Simulation summary

At the r²SCAN+U level, NiRhF6 [#148] shows a bulk modulus of 45 GPa.
At the r2SCAN level, Ba(O2)F [Cm] shows a mean Bader charge (Ba) of 1.69 e, a mean Bader charge (O) of -0.43 e and a mean Bader charge (F) of -0.84 e.
According to r2SCAN, Zr4CP2N [#164] has a nearest neighbours (Zr–N) of 2.34 Å, a nearest neighbours (Zr–C) of 2.36 Å and a nearest neighbours (Zr–P) of 2.65 Å.
According to r2SCAN, Pt3Zn7 [#12] has an elastic constant (C44) of 62.3 GPa, an elastic constant (C55) of 29.9 GPa, an elastic constant (C66) of 59.7 GPa, an elastic constant (C15) of 21.6 GPa, an elastic constant (C25) of 2.5 GPa and an elastic constant (C35) of -21.5 GPa.
According to r²SCAN+U, perovskite YbNiO3 [#14] has an electrons per atom (filled shells, O 2p) of 5.0 and a band centre from the valence band top (filled shells, O 2p) of -3.05 eV.
At the r2SCAN level, Sc5MgGa4 [P4/mmm] shows a states at the Fermi level per eV per atom of its element (Sc 3d) of 0.77, a states at the Fermi level per eV per atom of its element (Ga 4s) of 0.026 and a states at the Fermi level per eV per atom of its element (Ga 4p) of 0.14.
According to r2SCAN, Sc2AuGa3 [#25] has a calculated band gap of 0.0 eV.
At the HSE06 level, Lu2ZnO4 [#227] shows a calculated band gap of 4.2 eV.
At the r2SCAN level, La3AlGe [#69] shows an electrons per atom (filled shells, Ge 4s) of 1.3, a band centre from the Fermi level (filled shells, Ge 4s) of -8.10 eV, an electrons per atom (filled shells, Ge 4p) of 2.8 and a band centre from the Fermi level (filled shells, Ge 4p) of -1.95 eV.
According to r2SCAN, YCo3Zn2 [#191] (remark: metallic, and in good metals electrons carry most of the heat) has a bulk over shear modulus of 2.20, a longitudinal sound speed of 5.23 km/s, a transverse sound speed of 2.78 km/s, a mean sound speed of 3.11 km/s, a Debye temperature of 377 K and a minimum lattice thermal conductivity of 1.0 W/(m K).
At the r2SCAN level, Th2TaNbN6 [P21/c] shows a mean Bader charge (Th) of 2.50 e, a mean Bader charge (Ta) of 2.63 e, a mean Bader charge (Nb) of 2.49 e and a mean Bader charge (N) of -1.69 e.
According to r²SCAN+rVV10, CaCeAg2Cl8 [P2/m] has an energy above hull of 40 meV/atom, a cohesive energy of 3.80 eV/atom and a density of 3.56 g/cm³.
According to r2SCAN, Bi6ZnO8(SO4)2 [C2] has a hole mass (at 15° from c) of 2.0 m_e, a hole mass (at 15° from the normal to the bc plane) of 4.0 m_e and a hole mass (along b) of 12 m_e.
At the r²SCAN+rVV10 level, C3H7ClOSn [#14] shows a field gradient Vzz (Sn) of -23.8 ×10²¹ V/m², a field gradient's asymmetry (Sn) of 0.26, a field gradient Vzz (O) of 13.4 ×10²¹ V/m², a field gradient's asymmetry (O) of 0.92, a quadrupole coupling size (O) of 8.31 MHz and a highest NQR line (O) of 2.23 MHz.
According to r2SCAN, Ag2InGa6 [C2/m] has an interband ε2 (0.5 eV) of 116, an interband ε2 (0.75 eV) of 98, an interband ε2 (1 eV) of 73, an interband ε2 (1.25 eV) of 51, an interband ε2 (1.5 eV) of 48 and an interband ε2 (2 eV) of 30.
According to r2SCAN, BaGe4O9 [#150] has a hole mass (along c) of 1.7 m_e.